First-principles data

With PBE, we obtain for Si₄Ge₃C (space group P-43m) (remark: doubtful: it includes the strain energy of another functional's geometry) a mixing energy relative to SiGe and SiC in the F-43m structure of 268.9 meV per atom.
With MACE-MPA-0 (machine-learned potential), we obtain for Si₂GeC (space group P-4m2) (remark: doubtful: the cell and its end members may not have kept one structure) a mixing energy relative to SiGe and SiC in the F-43m structure of 310.8 meV per atom.